Simulation summary

Task: estimate the r2SCAN result for Ca₂CuGe₃ (Pmm2).
Answer: DOS(EF) 0.27 per eV per atom

Q: What does r2SCAN+rVV10 give for PtSnSe₄ (C2/m)?
A: The number of 5d electrons per platinum atom in filled states is 8.4, the Pt 5d-band center vs. VBM (occupied states) is -4.17 eV, the number of 5s electrons per tin atom in filled states is 1.3, the Sn 5s-band center vs. VBM (occupied states) is -7.88 eV, the number of 5p electrons per tin atom in filled states is 2.1 and the number of 4p electrons per selenium atom in filled states is 4.4.

Task: estimate the r2SCAN result for Pd₇GaP₂Te₂ (I4/mmm).
Answer: DOS(EF) 0.27 per eV per atom

Q: What does r2SCAN give for Ca₄InSnN₂ (Amm2)?
A: The mean Bader charge on calcium atoms is 1.38 e, the mean Bader charge on indium atoms is -0.59 e, the mean Bader charge on tin atoms is -0.92 e and the mean Bader charge on nitrogen atoms is -2.00 e.